Calculated properties

1. WSnS2Se2 (R3m), at 1.5 GPa: r2SCAN+D3(BJ) volume 20.8 Å³ per atom
2. Hg3ZnS3Te (Pm): PBEsol volume 26.0 Å³ per atom